Calculated properties

WS$_{2}$ (2H polytype, P63/mmc) containing 3.7×10²⁰ Cl atoms per cm³ on 1% of its S lattice sites, bulk layered crystal, periodic array of neutral dopants, at the undoped r2SCAN+rVV10 lattice, site symmetry m, no spin-orbit coupling by TASK on r2SCAN+rVV10 geometries (remark: not checked against measurements; another form is close in energy, and other methods may prefer it) → Cl character at the bottom of the conduction band 1.9 %, conduction-band-edge spin splitting ΔE$_{c}$ (minority − majority) 0.006 eV
WSe$_{2}$ (2H polytype, P63/mmc) containing 6.7×10²⁰ Cl atoms per cm³ on 2.08% of its Se lattice sites, bulk layered crystal, periodic array of neutral dopants, at the undoped r2SCAN+rVV10 lattice, no spin-orbit coupling by TASK on r2SCAN+rVV10 geometries (remark: not checked against measurements) → Cl character at the bottom of the conduction band 1.3 %, conduction-band-edge spin splitting ΔE$_{c}$ (minority − majority) 0.013 eV